[r2SCAN+rVV10] Cs2TeOF4 (Cmcm): electron Fröhlich coupling constant α = 10.58, average LO phonon energy = 30 meV, static dielectric constant used in the polaron calculation = 7.3